Compound; Space group; Case; Method; Calculated E_gap [eV]
MgCd2ZnTe4; R3m, #160; R3m-type order, 20% pairs of dissimilar atoms; HSE; 1.8
FePd3Ni4; I4/mmm, #139; -; HSE; 0.0